1. HfZrCN (space group R3m), neutral Zr-site vacancy, 28 atoms per supercell: PBE N(E) within ~0.4 eV of EF 0.170 states/eV per atom
2. Li2Mg3As2Se (space group P4/mmm), P-on-Se substitution, on 1 of 4 sublattice sites: PBEsol N(E) within ~0.4 eV of EF 0.251 states/eV per atom